Computed values

gaseous B2Br4⁻, doublet, anion of: diboron tetrabromide | ωB97X-D3(BJ) | B-Br bond length: 1.963 Å | B-B distance: 1.599 Å